Simulation summary

Compound; Space group; System; Functional; Remark; Result
amorphous In-Ga-Zn oxide (In:Ga:Zn = 2:1:2); -; "O atom (bonded to 2 In and 2 Zn; 3.76 Å from the defect) at an O vacancy holding one H (charge -1; as H on metal; the missing O was bonded to 1 In, 1 Ga and 2 Zn; nearest metals Ga at 1.5 Å, In at 1.9 Å, Zn at 2.2 Å, In at 3.0 Å and In at 3.6 Å)"; HSE06 on r2SCAN geometries; "such values missed their lab check; a learned potential made the glass; metals trap two of the electrons, and in HSE06 such forms are almost never as stable as charge +1"; quadrupole coupling C_Q of ¹⁷O -2.05 MHz
gas-phase ion-pair formation e⁻ + SiMe3(dmp) → SiMe2(dmp)⁺ + CH3⁻ + e⁻; -; dmp: 3-dimethylaminopropyl; B2GP-PLYP-D3(BJ)//ωB97X-D3(BJ); not checked against measurements; thermochemical threshold energy at 0 K 7.43 eV
the gas-phase dissociation Zr(OH)⁺ → Zr⁺ + OH; -; -; ωB97M-V//ωB97X-D3(BJ); "not checked against measurements; an atom's spin-orbit lowering may be too small"; dissociation energy at 0 K 5.53 eV
aqueous cleavage of the Si-N bond of Si(NH2)3-N(SiH3)2 (a cluster model of silicon nitride) by HO2⁻ (keeping its O-O bond); -; 3 additional explicit water molecules, 1 M etchant, associative mechanism; LC-ωPBE-D3(BJ)/SMD//B3LYP-D4; "this method missed its lab check; ωB97M-V's Si-N barriers are far below those from measured etch rates"; "Gibbs energy barrier at 25 °C (largest rise from the reactants or any minimum reached first) 78.2 kJ/mol; log10 of the Eyring rate per bond in s⁻¹ (25 °C, 1 mol/L of etchant) -0.9"
carbon-doped oxide (SiCOH) with one CH3 for every three Si (amorphous Si30C10O55H30 model); -; one triplet O2 molecule, closest guest–host pair O···H at 2.37 Å, in one cell's bottleneck centred 1.77 Å from the nearest atom of the glass without the guest; PBE0-D3(BJ) on r2SCAN+rVV10 geometries; "not checked against measurements; the glass is a bond-switching model; the search can miss sites where the gas takes an electron or reacts"; "barrier to permeation (highest point of the easiest path through the glass, relative to the free gas) 0.34 eV; barrier to diffusion (highest point of the easiest path through the glass, relative to the lowest site) 0.51 eV"
hydroxylated monoclinic ZrO2(-111), with 4.5 bridging OH per nm²; -; "reaction [C4H8O]H* + MoO2Cl2 → [C4H8O]MoOCl2(OH)* at a full inhibitor layer of butanal (bound by butanal + H* → C4H9O*; 3.0 per nm²), less one molecule per cell,, 1.33 nm² cell, gas at 10 Pa"; transition-state theory on HSE06-D3(BJ)//r2SCAN+rVV10; "not checked against measurements; with estimated vibrations"; log10 of the rate constant of the reaction from the adsorbed state in s⁻¹ (400 °C) -5.4
lead-doped HfO2 in the polar Pca2_1 phase, Pb on 3.12% of cation sites with compensating V_O on 1.56% of O sites; -; zero external stress, one Hf31PbO63 SQS supercell, one domain, index 1 for the long axis and 3 for the polar axis, pointing along P relative to fluorite; r²SCAN; not checked against measurements; "piezoelectric constant d33 -1.4 pm/V; piezoelectric constant d31 -3.9 pm/V; piezoelectric constant d32 -2.3 pm/V; piezoelectric constant d15 -3.4 pm/V; piezoelectric constant d24 6.5 pm/V; piezoelectric constant d33,f of a clamped film (along c) -3.11 pm/V"
AlH3Cl* dissociation to AlH2Cl* + H* on the Al3Sc(111) surface exposing both Al and Sc; -; -; r2SCAN+rVV10//rev-vdW-DF2; this method puts whole depositions too far uphill; reaction energy (each species adsorbed separately) -0.58 eV
amorphous Ga2O3; -; "Ga atom (bonded to 4 O; 3.73 Å from the defect) at an O vacancy holding two H (charge 0; as two H on metals; the missing O was bonded to 3 Ga; nearest metals Ga at 1.8 Å, Ga at 1.8 Å, Ga at 2.5 Å, Ga at 3.1 Å and Ga at 3.5 Å)"; HSE06 on r2SCAN geometries; "such values missed their lab check; a learned potential made the glass"; quadrupole coupling C_Q of ⁷¹Ga 32.9 MHz
otherwise hydrogen-covered (000-1) face of 4H-SiC with bilayer steps; -; "reaction C2H4(g) → C2H4* (addition to dangling bonds; one C atom bonds to each site) at two neighbouring atoms of a step's edge (bare Si and bare Si), 2.62 nm² simulation cell"; rev-vdW-DF2//r2SCAN+rVV10; "not checked against measurements; a structure isn't fully relaxed; its electronic state is in doubt"; reaction energy (from the separated reactants to the product) -3.43 eV
N at a subsurface interstitial site of Rh(110); -; N areal density 1.6 nm⁻², energetically preferred site between 2.15 and 4.3 Å deep; BEEF-vdW on rescaled rev-vdW-DF2 geometries; the same calculation in rev-vdW-DF2 missed its lab check on pure metals; "absorption energy (N taken from gaseous NH3 minus 3/2 H2, negative if exothermic) 2.67 eV; energy relative to N on the surface 1.91 eV"
hydrogen–palladium neutral-atom pair in isolation; -; lowest electronic state obtained, classical binary collision, repulsive part of the potential only, hydrogen on palladium at rest, incident energy in the lab frame; scalar-relativistic r2SCAN; not checked against measurements; "nuclear stopping cross section (at 101 eV) 1.91 eV Å²; nuclear stopping cross section (at 303 eV) 2.87 eV Å²; nuclear stopping cross section (at 1009 eV) 3.46 eV Å²; nuclear stopping cross section (at 3028 eV) 3.31 eV Å²"
reaction in which H2O2 oxidizes the Si-Si bond of the silicon model cluster Si(SiH3)2(OH)-SiH3 in water; -; 2 more waters included explicitly, 1 mol dm⁻³ etchant, oxidation proceeds stepwise; ωB97M-V/C-PCM//B3LYP-D4; this method missed its lab check; "Gibbs energy barrier at 25 °C (largest rise from the reactants or any minimum reached first) 113.4 kJ/mol; log10 of the Eyring rate per bond in s⁻¹ (25 °C, 1 mol/L of etchant) -7.1"
Ti2AlC; P6_3/mmc; vacancy-mediated silicon diffusion, occupying the Al lattice site, associated with a missing Al atom; HSE06 on r2SCAN geometries; "not checked against measurements; a hybrid on so coarse a k-mesh is unreliable in a metal; activation energies built on it missed their lab check"; migration barrier (within the (001) plane) 0.99 eV
P42/nmc-phase ZrO2 with 3.12% La and 3.12% Al cation substitution, compensated by vacancies on 1.56% of the O sites; -; unstressed, disorder represented by a single Zr30LaAlO63 quasirandom cell; LDA; the same calculation in r2SCAN+rVV10 missed its lab check; "mean static permittivity (at fixed strain) 34.7; lowest principal static permittivity (at fixed strain) 29.5; middle principal static permittivity (at fixed strain) 31.9; highest principal static permittivity (at fixed strain) 42.6"
gaseous HfF3(OH); -; name: trifluoro(hydroxo)hafnium; binary-encounter-Bethe (BEB) theory on Hartree-Fock orbitals with an ωB97M-V threshold; "not checked against measurements; Hartree-Fock's electronic state may differ from DFT's"; "electron-impact ionization rate coefficient (Maxwellian electrons, kT = 2 eV) 3e-17 m³/s; electron-impact ionization rate coefficient (Maxwellian electrons, kT = 3 eV) 4.2e-16 m³/s; electron-impact ionization rate coefficient (Maxwellian electrons, kT = 5 eV) 4.4e-15 m³/s; electron-impact ionization rate coefficient (Maxwellian electrons, kT = 10 eV) 3.3e-14 m³/s"